Calculated properties

low-density a-InGaZnO4 model with ρ = 4.75 g·cm⁻³, O atom (bonded to 2 In and 1 Zn; 3.14 Å from the defect) at an O vacancy with one H 4.1 Å away (charge +1; as H on metal; the missing O was bonded to 2 Ga and 1 Zn; the metals nearest to the vacant site are Zn at 2.0 Å, Ga at 2.5 Å, Ga at 3.3 Å, In at 3.6 Å and In at 3.7 Å)
functional: DFT-r2SCAN
remark: not checked against measurements; a learned potential made the glass; includes a lasting rearrangement of the glass; without the cell's charged background, about 0.2 eV higher per unit of positive charge; with the core hole its sign may differ
initial-state O 1s binding-energy shift (relative to its element's mean in the defect-free film): -0.40 eV
initial-state O 1s binding-energy shift (relative to the same atom without the defect): 0.02 eV

amorphous Ga-Zn oxide (Ga:Zn = 1:2), O atom (bonded to 1 Ga and 3 Zn; 3.40 Å from the defect) at an O vacancy (charge 0; the missing O was bonded to 1 Ga and 3 Zn; nearest metals Zn at 1.5 Å, Ga at 1.7 Å, Zn at 2.2 Å, Zn at 2.2 Å and Zn at 3.3 Å)
functional: DFT-r2SCAN
remark: not checked against measurements; a learned potential made the glass; with the core hole its sign may differ
initial-state O 1s binding-energy shift (relative to its element's mean in the defect-free film): 0.06 eV
initial-state O 1s binding-energy shift (relative to the same atom without the defect): 0.02 eV

a-InGaO (In:Ga = 1:5), O atom (bonded to 1 In and 2 Ga; 2.56 Å from the defect) at an O vacancy (charge 0; the missing O was bonded to 1 In and 2 Ga; nearest metals Ga at 1.3 Å, Ga at 1.4 Å, In at 2.6 Å, Ga at 3.3 Å and In at 3.7 Å)
functional: DFT-r2SCAN
remark: not checked against measurements; a learned potential made the glass; with the core hole its sign may differ
initial-state O 1s binding-energy shift (relative to its element's mean in the defect-free film): 0.00 eV
initial-state O 1s binding-energy shift (relative to the same atom without the defect): 0.12 eV

amorphous Ga-Zn oxide (Ga:Zn = 1:1), O atom (bonded to 2 Ga and 1 Zn; to 2 Ga and 2 Zn without the defect; 2.79 Å from the defect) at an O vacancy holding one H (charge -1; as H on metal; the missing O was bonded to 1 Ga and 2 Zn; nearest metals Ga at 1.7 Å, Zn at 2.0 Å, Zn at 2.3 Å, Zn at 2.8 Å and Ga at 3.6 Å)
functional: DFT-r2SCAN
remark: not checked against measurements; a learned potential made the glass; it may ionize in a larger cell; metals trap two of the electrons; without the cell's charged background, about 0.2 eV higher per unit of positive charge; with the core hole its sign may differ
initial-state O 1s binding-energy shift (relative to its element's mean in the defect-free film): 0.17 eV
initial-state O 1s binding-energy shift (relative to the same atom without the defect): -0.35 eV

a-InZnO (In:Zn = 2:1), O atom (bonded to 3 In and 1 Zn; 2.77 Å from the defect) at an O vacancy (charge +2; the missing O was bonded to 4 In; nearest metals In at 2.4 Å, In at 2.5 Å, In at 2.5 Å, In at 2.7 Å and Zn at 3.5 Å)
functional: DFT-r2SCAN
remark: not checked against measurements; a learned potential made the glass; without the cell's charged background, about 0.2 eV higher per unit of positive charge; with the core hole its sign may differ
initial-state O 1s binding-energy shift (relative to its element's mean in the defect-free film): 0.55 eV
initial-state O 1s binding-energy shift (relative to the same atom without the defect): 0.21 eV

amorphous In-Ga oxide (In:Ga = 1:2), O atom (bonded to 3 Ga; 3.16 Å from the defect) at interstitial H (charge +1; as a hydroxyl; nearest metals Ga at 2.5 Å, Ga at 2.7 Å, Ga at 2.7 Å, In at 2.7 Å and Ga at 3.3 Å)
functional: DFT-r2SCAN
remark: not checked against measurements; a learned potential made the glass; without the cell's charged background, about 0.2 eV higher per unit of positive charge; with the core hole its sign may differ
initial-state O 1s binding-energy shift (relative to its element's mean in the defect-free film): 0.63 eV
initial-state O 1s binding-energy shift (relative to the same atom without the defect): 0.10 eV

amorphous In-Ga-Zn-O (In:Ga:Zn = 1:3:2), O atom (bonded to 2 Ga and 1 Zn; 2.94 Å from the defect) at an O vacancy (charge +2; the missing O was bonded to 1 In and 2 Ga; nearest metals In at 2.2 Å, Ga at 2.4 Å, Ga at 2.8 Å, Ga at 2.9 Å and Zn at 3.0 Å)
functional: DFT-r2SCAN
remark: not checked against measurements; a learned potential made the glass; without the cell's charged background, about 0.2 eV higher per unit of positive charge; with the core hole its sign may differ
initial-state O 1s binding-energy shift (relative to its element's mean in the defect-free film): 0.04 eV
initial-state O 1s binding-energy shift (relative to the same atom without the defect): 0.06 eV

a-InZnO (In:Zn = 1:1), O atom (bonded to 4 In; 3.13 Å from the defect) at an O vacancy (charge 0; the missing O was bonded to 4 In; nearest metals In at 1.4 Å, In at 2.0 Å, In at 2.4 Å, In at 2.5 Å and Zn at 3.3 Å)
functional: DFT-r2SCAN
remark: not checked against measurements; a learned potential made the glass; with the core hole its sign may differ
initial-state O 1s binding-energy shift (relative to its element's mean in the defect-free film): 0.25 eV
initial-state O 1s binding-energy shift (relative to the same atom without the defect): 0.13 eV